Al on Si's site near the interface of SiO2 on the polar faces of 4H-SiC, 1.4 Å into the 4H-SiC from interface 2, the C face, (000-1), of 4H-SiC against SiO2, at a site bonded to 4 C; TASK (remark: one site in one model; shallow levels aren't counted); equilibrium defect charge at E_F − E_V = 0, referenced to the 4H-SiC valence band 0.00 e; thermodynamically stable charge state with the Fermi level at the 4H-SiC CBM -1 e